Calculated properties

At the level of a mean-field microkinetic model on optB88-vdW//rev-vdW-DF2 (worse than guessing on published processes), thermal ABC-type ALD of RuAl (A = RuH₂(PF₃)₄, B = Al(CH₃)₃, C = H₂) on Al-terminated RuAl(100) (doses: 10 Pa for 2 s then 100 Pa for 10 s then 100 Pa for 10 s, with 5 s purges) (remark: this model missed its lab check; growth from the precursor alone may be false; no growth of RuAl, with solid AlP favoured; that may be false, as this functional puts deposition too far uphill; not yet steady) shows a net Al gain per ALD cycle at a substrate temperature of 300 °C of 0.049 atoms/nm² and a net Ru gain per ALD cycle at a substrate temperature of 300 °C of 0.00 atoms/nm².

According to a mean-field microkinetic model on RPBE//rev-vdW-DF2 (worse than guessing on published processes), thermal ALD of Ni2Al3 on Al-terminated Ni2Al3(10-11) from Ni(CH2CHCH2)2, then Al(CH3)2Cl, then H2 (doses: 10 Pa for 2 s then 100 Pa for 10 s then 100 Pa for 10 s, with 5 s purges) (remark: this model missed its lab check; growth from the precursor alone may be false; the precursor already loosens a ligand as it lands; the model has no sink for the precursor's carbon, so any that stays limits growth; no growth of Ni2Al3; that may be false, as this functional puts deposition too far uphill) has a net Al gain per ALD cycle at a substrate temperature of 100 °C of 0.00 atoms/nm² and a net Ni gain per ALD cycle at a substrate temperature of 100 °C of 0.00 atoms/nm².

At the level of a mean-field microkinetic model on rev-vdW-DF2 (worse than guessing on published processes), thermal ALD of CuAl on Al/Cu-terminated η2-CuAl(001) (axes b < c < a) from Cu(hfac)2, then Al(N(CH3)2)3, then H2 (doses: 10 Pa for 2 s then 100 Pa for 10 s then 100 Pa for 10 s, with 5 s purges, hfac: hexafluoroacetylacetonate) (remark: this model missed its lab check; the precursor already loosens a ligand as it lands; the model has no sink for the precursor's carbon, so any that stays limits growth; saturation is unsure, as dense layers rebuild the surface; no growth of CuAl, with solid C favoured; that may be false, as this functional puts deposition too far uphill; the co-reactant alone keeps depositing its own metal) shows a net Al gain per ALD cycle at a substrate temperature of 300 °C of 0.00 atoms/nm² and a net Cu gain per ALD cycle at a substrate temperature of 300 °C of 0.016 atoms/nm².

At the level of a mean-field microkinetic model on rev-vdW-DF2 (worse than guessing on published processes), thermal ALD of CuAl2 on Al-terminated θ-CuAl2(001) from Cu(P(CH3)3)Cp, then AlH3(N(CH3)3) (doses: 10 Pa for 2 s then 100 Pa for 10 s, with 5 s purges) (remark: this model missed its lab check; the precursor already loosens a ligand as it lands; the model has no sink for the precursor's carbon, so any that stays limits growth; saturation is unsure, as dense layers rebuild the surface; the cycles deposit an excess of the co-reactant's metal, off the film's composition, with solid C favoured; the amount may depend on the film's assumed reach; the co-reactant alone keeps depositing its own metal) shows a net Al gain per ALD cycle at a substrate temperature of 100 °C of 120000 atoms/nm² and a net Cu gain per ALD cycle at a substrate temperature of 100 °C of 21 atoms/nm².